formula, space group, case, theory, remark, result
(001)-oriented FeCo surface, "Imma, #74", slab thickness = 12.1 Å, PBE, -, magnetic moment per atom 2.25 Bohr magnetons per atom
B8As3PSb4, "I-4m2, #119", -, PBEsol, -, mh* (harmonic average over directions) 0.234 mₑ; mixing energy relative to B2AsSb and B2PSb in the P-4m2 structure 2.925 meV per atom
Al3Ru2, "I4/mmm, #139", "Zn atom occupying an Al lattice site (next to 9 Al and 5 Ru), 1 of 15 replaced", optB88-vdW, doubtful: it includes the strain energy of another functional's geometry, energy of substitution 1.23 eV
TaTiSi4, "Amm2, #38", -, r²SCAN+SOC, -, DOS within ~0.2 eV of EF 0.393 states/eV per atom
PbHfNP, R3m, -, PBE+D3(BJ), -, unit cell dimension a 3.505 angstrom; unit-cell edge length c 20.78 angstrom; density 9.702 g/cm3; average nearest-neighbour interatomic distance 2.442 angstrom; average layer spacing d_avg 6.928 angstrom
HfZrGe2O8, I-4, "neutral Hf-on-Ge antisite (site 2 of 2), 24-atom cell", PBE, -, mean radial displacement of the defect's first coordination shell (positive outward) 0.174 angstrom; maximum host-atom displacement 0.182 angstrom
SnPbC2Si12, R3m, -, PBE, -, E_f 0.34 eV atom⁻¹
AlGa2ScN4, "P-42m, #111", "Co atom occupying an Al lattice site, 1 of 4 replaced", SevenNet-l3i5 (machine-learned potential), -, energy of substitution 4.33 eV
MoTiC2, P-6m2, "(11-20) surface, 5.4 Å film", r2SCAN, "doubtful: the cells may differ in a second way, such as a distortion that only some of them made, so their differences needn't come from the stated change", work function 4.31 eV
Hf4C3N, "Pm-3m, #221", -, PBE, -, atomic volume 12.4 A^3/atom
W3Re, Pm-3n, "neutral Re vacancy, 32-atom cell, Re-rich", PET-OMAD-S (machine-learned potential), -, energy of formation 3.91 eV
In2Si2O7, C2/m, "(110) surface, 15.7 Å film", PBE+D3, doubtful: it includes the strain energy of another functional's geometry, E_surf 1.11 J/m^2
TiZrSrBaO6, "F-43m, #216", -, r2SCAN, doubtful: two programs disagree under PBEsol, static εr 146.9
Co6NbTa, "Fm-3m, #225", "Zr atom occupying a Ta lattice site, 1 of 4 replaced", r2SCAN, -, DOS within ~0.4 eV of EF 0.869 states/eV per atom
AlIn2AsSb2, "P3m1, #156", -, PBE, doubtful, DOS within ~0.4 eV of EF 0.070 states/eV per atom
(100)-oriented Ga3NAs2 surface, "I-4m2, #119", slab thickness = 5.7 Å, RPBE, -, work function 4.38 eV
lithium zinc germanate (Li2ZnGeO4), "C2/m, #12", -, PBEsol, -, electron effective mass m* 0.40 mₑ
(001)-oriented PtCoFe2 surface, "Cmcm, #63", slab thickness = 8.1 Å, PBEsol, -, work function 4.92 eV
MoW2S6, "Cm, #8", "2D slab, 3-layer", vdW-DF-cx, doubtful, CBM depth below vacuum 4.30 eV
lead tetrafluoride (PbF4), "I4/mmm, #139", "neutral missing Pb atom, in the lead-rich limit, using a cell of 25 atoms", PBE+D3(BJ), -, energy of formation 11.78 eV
Hg3Cd2MgTe6, "P3m1, #156", -, r2SCAN, -, unit cell dimension a 4.639 angstrom; unit-cell edge length c 22.63 angstrom
(110)-oriented L10 GaMn surface, -, slab thickness = 11.5 Å, PBE, -, average nearest-neighbour interatomic distance 2.628 angstrom; film thickness (nucleus to nucleus) 9.976 angstrom; minimum distance between any two atoms 2.615 angstrom
Cd5S4Se, R3m, "(11-20) surface, 6.2 Å film", PW91, -, CBM depth below vacuum 3.78 eV
In2PAs, -, "(11-20) surface slab, thickness ≈ 10 Å, indexed as {110} in the underlying cubic cell, Al substituted for the outermost In", RPBE, -, DOS within ~0.2 eV of EF 0.457 states/eV per atom
Mg2ZnO3, P2/m, "neutral Zn-on-Mg antisite (site 3 of 3), 48-atom cell, from the pure elements", PBEsol, -, energy of formation 2.86 eV
PdTe2, P-3m1, "(10-10) surface, 10.6 Å film", LDA, doubtful: it includes the strain energy of another functional's geometry, E_surf 0.72 J/m^2
magnesium tin nitride (MgSnN2), "P-6m2, #187", "S atom occupying a N lattice site (next to 3 Mg and 2 Sn), 1 of 16 replaced", revPBE, -, DOS within ~0.4 eV of EF 0.048 states/eV per atom
In2SeS, "P-3m1, #164", "2D slab, 2-layer", HSE06, -, ionization potential 6.32 eV
(11-20)-oriented NbZrN2 surface, "P-6m2, #187", slab thickness = 7.7 Å, PBE, -, work function 3.81 eV
CdZnGeSiO6, "R3, #146", "Al atom occupying a Si lattice site, 1 of 4 replaced", PBE+D3, -, theoretical largest gap near EF 2.453 eV; theoretical gap between the highest occupied and lowest unoccupied levels 0.000 eV
(11-20)-oriented AlSc2YN4 surface, "R3m, #160", slab thickness = 6.3 Å, LDA, -, average nearest-neighbour interatomic distance 1.996 angstrom; film thickness (nucleus to nucleus) 5.208 angstrom; minimum distance between any two atoms 1.839 angstrom
MgTa2O6, P42/mnm, "(001) surface, 18.4 Å film", PBE, -, ionization potential 7.30 eV